Calculations on Ag2HgSiO4 [Cc] (nonmagnetic calculation) with r2SCAN yield a theoretical density of 7.42 g/cm3 and a cohesive energy E_c of 4.00 eV atom⁻¹.